## Au₂BaMgZn, slab cut parallel to the (100) plane, about 9 Å thick
HSE06 hybrid DFT results
calculated band-gap energy: 0.00 eV

## CuGaOS (No. 14)
HSE06 hybrid DFT results
calculated band-gap energy: 1.17 eV

## AgInPtSc(110) surface (No. 216), 11.6 Å film
DFT-LDA results
calculated band-gap energy: 0.00 eV

## Al₆CoCu₂Rh(112̄0) surface (No. 156), 4.1 Å film
HSE06 hybrid DFT results
calculated band-gap energy: 0.00 eV

## La3Pd (Pnma)
HSE06 hybrid DFT results
calculated band-gap energy: 0.00 eV

## Au₂InZr₃(101) surface (No. 123), 12.0 Å film
HSEsol results
calculated band-gap energy: 0.00 eV

## iridium trifluoride(112̄0) surface (No. 167), 12.4 Å film
HISS+SOC results
calculated band-gap energy: 3.28 eV

## Au₂IrMg₃(110) surface (No. 123), 6.6 Å film
HSE06 hybrid DFT results
calculated band-gap energy: 0.00 eV

## TiWGe4 (F222)
DFT-LDA results
calculated band-gap energy: 0.00 eV

## AgGaSr₂(010) surface (No. 38), 4.5 Å film
HISS results
calculated band-gap energy: 0.00 eV

## In₆Sn (No. 148)
HSE06 hybrid DFT results
calculated band-gap energy: 0.00 eV

## ordered Zn₀.₂₅Cd₀.₂₅Hg₀.₅Te (No. 111)
TASK results
calculated band-gap energy: 0.77 eV

## AuS₂ScSeSn(010) surface (No. 63), 14.0 Å film
HSE06 hybrid DFT results
calculated band-gap energy: 1.67 eV

## Pd₂Si₂Sr(100) surface (No. 139), 8.5 Å film
HSE06 hybrid DFT results
calculated band-gap energy: 0.00 eV

## magnesium hexafluorostannate(112̄0) surface (No. 148), 13.3 Å film
HSE06 hybrid DFT results
calculated band-gap energy: 7.14 eV

## ordered In₂Se₀.₅S₀.₅ (No. 6)
HSE06 hybrid DFT results
calculated band-gap energy: 0.00 eV